Simulation summary

crystal; symmetry; theory; energy of mixing from Ga3AlN4 and In3AlN4 in the Pmc21 structure [meV/atom]
In5GaAl2N8; #6; PBE; 11.29